{"formula": "CuGaHfPd", "sg": "F4̄3m", "xc": "DFT-HSE06", "computed E_gap [eV]": 0.00}
{"formula": "C₈Ge₄Si₃Sn", "sg": "Fmm2", "xc": "DFT-HSE06", "computed E_gap [eV]": 2.37}
{"formula": "TiSnSe2Te2", "sg": "P2/m", "case": "sheet, 1 layer", "xc": "rVV10", "computed E_gap [eV]": 0.00}
{"formula": "AlMg₃Sr₄", "sg": "P4/mmm", "case": "(1 1 0) face, 14.3 Å film", "xc": "DFT-r2SCAN", "computed E_gap [eV]": 0.00}
{"formula": "Bf-titanium monoboride", "case": "(1 0 0) face, 8.1 Å film", "experiment": "bulk TiB (Pnma): band gap = 0 eV (a metal, no gap)", "xc": "HSEsol", "computed E_gap [eV]": 0.00}
{"formula": "BiBrILaO₂", "sg": "Imm2", "xc": "r2SCAN+D3(BJ)", "computed E_gap [eV]": 2.23}
{"formula": "Cd2Al8As7PS2", "sg": "Pm", "xc": "r2SCAN0", "computed E_gap [eV]": 3.12}
{"formula": "Y4ScCu5", "sg": "P4/mmm", "xc": "HSE12", "computed E_gap [eV]": 0.00}